Calculated properties

single Cu atom adsorbed on clean MgO(100), unreacted with the surface by HSE06+D3(BJ)//r2SCAN+rVV10 (remark: the same calculation in r2SCAN+rVV10 missed its lab check) → Eb = E_slab + E_atom − E_slab+atom 1.10 eV
GaAs, Ga-site Sb, defect charge +2, concentration 1e20 cm⁻³, carrier-phonon scattering not included by PBEsol (partly with r2SCAN force constants) + T-matrix and Boltzmann transport (remark: the same calculation in r2SCAN missed its lab check on dopants that give free carriers; the change in the bonds probably reaches beyond the atoms calculated; from a small supercell, whose images affect the defect strongly) → κL (300 K, defect mass perturbation only) 29.8 W/m-K
Mo(110) slab with a p(2×1) array of O adatoms in threefold-coordinated hollows (½ monolayer), O atom (in O4Ru; bonded to Ru, and to 2 Mo of the surface) of reacted RuO4 (split into O3Ru (on Mo) and O (on Mo)), adsorbed at an areal density of 0.89/nm² by r2SCAN on r2SCAN+rVV10 geometries (remark: other products may be lower) → ground-state partial charge on O from Bader analysis -0.98 e, Bader charge on O in the core-hole state, including the charge of the hole -0.71 e, change in adsorbate Bader electron population from the ground state to the core-hole state (overestimates electron transfer) 0.78
the gas-phase ion-pair formation e⁻ + TaCl4Br → TaCl3Br⁺ + Cl⁻ + e⁻ by B2GP-PLYP-D3(BJ)//ωB97X-D3(BJ) (remark: not checked against measurements) → thermochemical reaction threshold ΔE(0 K) 7.14 eV
bilayer of MoSSe (Se-Mo-S from the bottom) on MoSSe (S-Mo-Se from the bottom) midway between AbA BcB and AbA CaC stacking, sites labeled bottom to top, uppercase for anions, carriers induced equally by top and bottom gates, Fermi-Dirac occupations at 300 K, frozen geometry by rev-vdW-DF2 with spin-orbit coupling (remark: not checked against measurements) → electronic free energy measured from the AbA BcB registry at an n-type carrier density of 3×10¹³ cm⁻² 15.04 meV per unit cell
sinoite (Si₂N₂O), Si-site Ti, charge -1, spin 1/2, about C1 symmetry, nucleus: Si with 1 O at 1.63 Å and 3 N at 1.67 to 1.74 Å, 3.23 Å from the atom with the most spin by DD-PBE0 on HSE06 geometries → net unpaired spin inside the atomic Voronoi polyhedron 0.006 electrons
SiO₂(101) (α-cristobalite, single SiOH: 4.9 nm⁻²), C atom (in CH2O; bonded to 2 H and O, and to O of the surface) of reacted HCHO (turned into CH3O2 (with OH from the slab, on Si)), adsorbed at an areal density of 0.61/nm² by r2SCAN+rVV10 (remark: other products may be lower) → smallest bond length d(C–H) 1.09 angstrom, maximum bond distance r_max(C–H) 1.10 angstrom, d(C–O) 1.41 angstrom, adsorbate–substrate bond distance d(C–O) 1.40 angstrom, height z (z = 0 at the top heavy atom of the adsorbate-free surface) 0.9 angstrom
6-cation-layer rutile (P42/mnm) SnO₂(101) slab in vacuum, +2% in-plane biaxial strain, unpassivated by one-shot HSE06 on r2SCAN+rVV10 orbitals and geometries (remark: not checked against measurements; the k-mesh can miss a band edge) → ionisation energy I (mean of top and bottom faces) 8.29 eV